Calculated properties

Q: What does r2SCAN+rVV10 give for Co2NiGa3 (P4/mmm) (remark: doubtful: it includes the strain energy of another functional's geometry)?
A: The formation energy from the elements is -0.25 eV per atom.

Q: What does rVV10 give for ReSTe (P-1)?
A: The bulk modulus K is 51 GPa.

Task: estimate the GGA-PBEsol result for Y2RuNi3P4 (P-4m2).
Answer: electronic density of states near the Fermi level (within about 0.4 eV) 0.424 states/eV per atom

Q: What does r²SCAN give for the (10-10) surface of ZrNiAl-type ScRuSi (17.8 Å film)?
A: The work function Φ is 3.98 eV.